First-principles data

CaLaSe2 (space group P4/mmm), -1.5% biaxial strain in the (001) plane / HSEsol+SOC / DOS within ~0.2 eV of EF 0.240 states/eV per atom / average vF 9.257 10⁵ m/s / E_strained − E_unstrained 7.208 meV/atom / mean biaxial stress (tension positive) -3.037 GPa
IrNb9 (space group C2/m) / r²SCAN / DOS within ~0.2 eV of EF 0.896 states/eV per atom
Ta3NbN4 (space group Imm2), +1% biaxial strain in the (010) plane, other dimensions held / rSCAN / DOS within ~0.2 eV of EF 0.035 states/eV per atom
AsCuHfSi (space group P4/nmm), +1.5% shear strain between [001] and [100] / r²SCAN / DOS within ~0.2 eV of EF 0.158 states/eV per atom / E_strained − E_unstrained 0.825 meV/atom / shear stress component 1.131 GPa
CuNb5 (space group P4/mmm) / r²SCAN / DOS within ~0.2 eV of EF 0.956 states/eV per atom
AuPdV2 (space group P4/mmm) / GGA-PBEsol / DOS within ~0.2 eV of EF 1.053 states/eV per atom / average vF 2.986 10⁵ m/s / shear modulus (VRH average) 99.11 GPa / modulus of elasticity (Hill average) 257.7 GPa / elastic stiffness constant C11 284.6 GPa / elastic stiffness constant C12 202.2 GPa
C2Co6GaMg (space group Fm-3m), -3% uniaxial strain along [111] / GGA-PBEsol / DOS within ~0.2 eV of EF 0.734 states/eV per atom / DOS spin polarization near EF -25.99 % / largest local spin magnetic moment μ_spin 0.169 μB / E_strained − E_unstrained 7.739 meV/atom / uniaxial stress σ (positive in tension) -7.996 GPa
ZrRhAl5 (space group P4/mmm), -1.6% biaxial strain in the (100) plane / GGA-PBEsol / DOS within ~0.2 eV of EF 0.326 states/eV per atom / E_strained − E_unstrained 7.967 meV/atom / mean biaxial stress (tension positive) -4.742 GPa